First-principles data

* HgTe (space group P3221): DFT-r2SCAN calculated lowest direct band-gap energy E_dir 1.121 eV; vs observed: HgTe (zincblende, F-43m): band gap = 0.0 eV (298 K, zero-gap, direct)
* PdMnCsF5 (space group Imma): PBE+U E_form -2.50 eV/atom
* Cu2Mn3TeO8 (space group R-3m): DFT-r2SCAN highest spin magnetic moment among all atomic sites 4.190 Bohr magnetons
* NiBa2OF5 (space group C2/c): PBE+U magnetic moment 0.11 μB/atom